compound; space group; system; method; remark; E_vac − E_F [eV]
tungsten germanide (WGe2); No. 139; (001) facet, 4.1 Å thick film; DFT (PBE); -; 4.51
rhenium telluride (ReTe2); No. 205; (001) facet, 9.8 Å thick film; optB88-vdW; -; 4.65
intermetallic Ni3Al4; No. 12; (001) facet, 9.1 Å thick film; DFT (PBEsol); -; 4.28
TaGe2; P6222; (0001) surface, 11.2 Å film; BLYP; -; 3.98
ZnO; -; (10-10) film, about 8 Å thick, with Se for the outermost O; AM05; -; 4.07
intermetallic Ni2ZnCu; No. 225; (110) facet, 4.0 Å thick film; DFT (PBEsol); -; 4.83
NiTe2; -; (10-10) film, about 10 Å thick, with I for the outermost Te; DFT (PBEsol); -; 4.81
Ga2TeSe; -; neutral Ga vacancy (next to 1 Ga and 3 Te) in a sheet, 36-atom cell; DFT (PBEsol); doubtful; 4.78
NbSe2; P63/mmc; sheet, 1 layer; DFT (LDA); -; 5.19
intermetallic TaMo; -; film with its surfaces parallel to the (010) planes, parent-cubic {110} orientation, thickness of about 9 Å, with replacement of the outermost tantalum by tungsten; DFT (LDA); -; 4.47
intermetallic Cu4Al3; No. 166; (11-20) facet, 5.4 Å thick film; DFT (PBEsol); -; 4.30
MoRu; P-6m2; (11-20) surface, 8.2 Å film; DFT (r2SCAN); -; 4.15